Simulation summary

Q: What does DFT-r2SCAN give for a vacancy of C next to interstitial H in C in Fd-3m (net spin 0 μB at charge +1 and 1 μB at charge 0) (remark: may be a broken-symmetry spin state; such values missed their lab check)?
A: The lattice relaxation energy in charge state +1, starting from the relaxed structure of charge state 0 is 0.11 eV, the dimensionless Huang–Rhys coupling constant S for the defect relaxing in charge state +1 from its charge 0 geometry is 1.2, the effective phonon frequency ħΩ for charge state +1 in the +1/0 configuration coordinate diagram is 95 meV, the lattice relaxation energy in charge state 0, starting from the relaxed structure of charge state +1 is 0.12 eV, the dimensionless Huang–Rhys coupling constant S for the defect relaxing in charge state 0 from its charge +1 geometry is 1.2 and the effective phonon frequency ħΩ for charge state 0 in the +1/0 configuration coordinate diagram is 97 meV.

Task: estimate the rev-vdW-DF2 result for the reaction Co(iPr-amd)2(g) + 9/10 (CH3)3CNH2(g) → Co(s) + 9/10 CH3C(CH2)NH2(g) + 39/10 CH3CH2CH3(g) + 6/5 CHCNH2(g) + 14/5 HCN(g) (iPr-amd: N,N'-diisopropylacetamidinate) (remark: this method missed its lab check, putting depositions too far uphill).
Answer: E_elec(products) − E_elec(reactants) 5.62 eV, reaction free energy ΔG(T = 200 °C, p_i = 1 bar for each gas) -0.62 eV, reaction free energy ΔG(T = 300 °C, p_i = 1 bar for each gas) -1.80 eV and reaction free energy ΔG(T = 400 °C, p_i = 1 bar for each gas) -2.97 eV

Q: What does PBEsol on r2SCAN+rVV10 geometries give for the short-circuited Pt/o-Hf0.5Zr0.5O2/Pt heterostructure (polar Pca2_1 phase, all layers (111)-oriented) (6 cation planes thick, ordered alloy, fcc Pt strained to fit the film, abrupt single-domain model, polarization counted from cubic fluorite, with Nb in place of all the outermost cations and 1/2 O added for each outermost cation at its top interface) (remark: not checked against measurements; an electrode reconstructed; rough, as the potential in the film isn't linear)?
A: The average electron barrier of the two contacts, poled up minus poled down is 0.01 eV.

Q: What does r2SCAN+rVV10 give for the etch step (*Ge)2(*GeH)GeH + H2O(g) → (*Ge)2GeH(OH) + *GeH2 (H2O breaking the Ge-Ge dimer bond) on H-terminated Ge(100)-(2×1) (one H per dimer atom) (1.28 nm² cell) (remark: this method missed its lab check on barriers)?
A: The activation energy from the adsorbed state is 1.37 eV and the overall energy barrier (largest rise from any state to a later one) is 1.37 eV.